First-principles data

* geikielite (TiMgO₃), Ta on the Mg site, site fraction 1/14: PBEsol net spin moment of the cell 3 μB, largest spin moment on one atom 0.200 μB
* Co₅Fe₃(112̄0) surface (P3m1, #156), 4.9 Å slab: PBEsol mean distance to the nearest neighbour 2.334 Å, distance between the film's outermost nuclei 3.921 Å, shortest distance between two atoms 2.293 Å
* TiZr₂C₂(010) surface (C2/m, #12), 9.3 Å slab: HSE06 work function 3.56 eV
* Zn₂YBaGe₂(112̄0) surface (P3̄m1, #164), 4.2 Å slab: r2SCAN density of states within about 0.2 eV of the Fermi level 0.845 states/eV per atom
* Cu₂NiRh(010) surface (C2/m, #12), 3.8 Å slab: HSE06 (remark: doubtful) work function 4.28 eV
* Te₆As₇P (Pm, #6): LDA (remark: doubtful: it includes the strain energy of another functional's geometry) energy of mixing from Te3As4 and Te3P4 in the R-3m structure 3.803 meV/atom
* Ta4B7P (P6/mmm), far pair: rSCAN density of states within about 0.4 eV of the Fermi level 0.325 states/eV per atom
* Co₈Nb (Immm, #71): r2SCAN density 9.083 g/cm³, mean distance to the nearest neighbour 2.429 Å, mean distance from Nb to its 12 nearest neighbours 2.592 Å
* Ga₃In₃SeTe₅ (Cm, #8), Hg on the Ga site (site 2 of 3), site fraction 1/9: LDA (remark: doubtful: it includes the strain energy of another functional's geometry) substitution energy 0.85 eV
* Sc4PdIn3 (P4/mmm), (110) surface, 9.3 Å film: SevenNet-l3i5 (machine-learned potential) surface energy 0.74 J/m²
* NiCo₂Ta(0001) surface (R3̄m, #166), 12.3 Å slab: PBEsol work function 5.07 eV
* Al₈CoRu₇ (Cmmm, #65): HSE06 density of states within about 0.4 eV of the Fermi level 0.553 states/eV per atom
* GaCdSbSe(112̄0) surface (R3m, #160), 6.5 Å slab: PBEsol electron affinity 4.29 eV
* NiRhY₄(001) surface (C2/c, #15), 10.1 Å slab: r2SCAN mean distance to the nearest neighbour 2.699 Å, distance between the film's outermost nuclei 8.652 Å, shortest distance between two atoms 2.576 Å
* HgZnSeTe (P3m1): PBEsol elastic constant C44 15.13 GPa, Poisson's ratio (Hill average) 0.343, longitudinal speed of sound in a polycrystal 3.229 km/s, transverse speed of sound in a polycrystal 1.577 km/s, elastic Debye temperature 173.0 K
* Co₂RhFe(100) surface (I4̄m2, #119), 3.6 Å slab: PBEsol density of states within about 0.2 eV of the Fermi level 1.405 states/eV per atom, spin polarisation near the Fermi level -63.32 %, largest spin moment on one atom 3.021 μB
* Hf₂MgS₄(001) surface (C2/m, #12), 16.4 Å slab: HSE06 density of states within about 0.2 eV of the Fermi level 0.163 states/eV per atom
* AlZn₃Ag₃(0001) surface (P6₃/m, #176), 6.7 Å slab: HSE06 (remark: doubtful: it includes the strain energy of another functional's geometry) surface energy 0.81 J/m²
* MgAu2ZnAl (P3m1), neutral Zn-on-Mg antisite, 30-atom cell, from the pure elements: PBEsol formation energy 0.67 eV
* CuRbO (I4/mmm, #139), Zn on the Cu site, site fraction 1/12: r2SCAN substitution energy 0.77 eV
* Y2CS (R-3m), neutral S vacancy, 28-atom cell, from the pure elements: r2SCAN formation energy 4.98 eV
* VNbCSn (P3̄m1, #164), Mo on the vanadium site, site fraction 1/8: r2SCAN lattice constant a 3.205 Å, lattice constant c 13.33 Å, mean distance from the doped site to its 3 nearest neighbours 2.128 Å, change in volume per atom 0.581 %
* AgZr₄ (I4/m, #87): PBEsol density of states within about 0.2 eV of the Fermi level 1.078 states/eV per atom
* Al₂Ti₂Hf, thin film exposing the (100) face, ca. 7 Å thick, in the ordered crystal's own setting, outermost Al sites occupied by Mg: PBEsol spin polarisation near the Fermi level -6.08 %, largest spin moment on one atom 0.208 μB